Calculations on the (210) surface of TaIrSi in Pnma with DFT (r2SCAN) yield a work function of 4.74 eV.
With DFT (r2SCAN), we obtain for the (102) surface plane of Co1 Mn1 Sn2 Th1 in P4/nmm, #129 a work function of 3.87 eV.
With DFT (r2SCAN), we obtain for the (111) surface plane of Co1 Si2 Sm1 in Cmcm, #63 (without spin polarization) a work function of 4.14 eV.
With DFT (r2SCAN), we obtain for the (010) surface plane of Ge5 Ti6 in Ibam, #72 a work function of 4.45 eV.
With DFT-PBEsol, we obtain for the (012) surface plane of Co2 Rh1 in Pnma, #62 a work function of 4.82 eV.
With DFT (r2SCAN), we obtain for the (10-2) surface plane of Fe1 Si1 in P2_1/c, #14 a work function of 4.89 eV.
With DFT (r2SCAN), we obtain for the (210) surface of Nb6NiAl in Pm-3 a work function of 4.15 eV.
Calculations on the (501) surface plane of ordered W0.8Mo0.2 in I4/m, #87 with DFT (r2SCAN) yield a work function of 4.25 eV.
Calculations on the (201) surface plane of B3 Co3 Mn2 V1 in Pmma, #51 with DFT (r2SCAN) yield a work function of 4.35 eV.
Calculations on the (100) surface plane of C2 Fe1 Y1 in Amm2, #38 with DFT (r2SCAN) yield a work function of 2.10 eV.
With DFT (r2SCAN), we obtain for the (100) surface plane of Co1 Fe6 Rh5 in Immm, #71 a work function of 4.79 eV.
With DFT (r2SCAN), we obtain for the (210) surface plane of Fe1 Hf1 P1 in Pnma, #62 a work function of 3.88 eV.
Calculations on the (11-21) surface plane of Al1 Cr2 Ru3 in P-3m1, #164 with DFT-PBEsol yield a work function of 4.36 eV.
Calculations on the (001) surface plane of Cr1 N3 Th2 in Immm, #71 with DFT-PBEsol yield a work function of 2.07 eV.
Calculations on the (101) surface plane of Mn1 Pt1 in P4/mmm, #123 with DFT (r2SCAN) yield a work function of 4.92 eV.
With DFT (r2SCAN), we obtain for the (151) surface of Co3NiPt5 in Cmcm a work function of 4.88 eV.
With DFT (r2SCAN), we obtain for the (110) surface of Mn3Pb in Cmcm a work function of 4.09 eV.
Calculations on the (0001) surface plane of Ba1 Bi2 Cd1 In1 in P6_3/mmc, #194 with r2SCAN+rVV10 yield a work function of 4.12 eV.
Calculations on the (10-10) surface plane of Au1 Co1 O2 in P6_3/mmc, #194 (without spin polarization) with DFT (r2SCAN) yield a work function of 4.84 eV.
Calculations on the (100) surface of VFe in I4/mcm with DFT-PBEsol yield a work function of 4.21 eV.
Calculations on the (021) surface of FeCo2B in Pnma with DFT (r2SCAN) yield a work function of 4.61 eV.
Calculations on the (010) surface plane of Fe2 Mn1 Sn1 in Cmcm, #63 with DFT (r2SCAN) yield a work function of 4.30 eV.
With DFT (r2SCAN), we obtain for the (10-1) surface plane of Cr2 Ge2 Ti1 Zr1 in P2_1/m, #11 a work function of 3.73 eV.
With DFT (r2SCAN), we obtain for the (211) surface plane of B6 Ba1 in Pm-3m, #221 a work function of 3.41 eV. Experiment gives B6 Ba1 (Pm-3m) a work function of 3.45 eV (thermionic emission).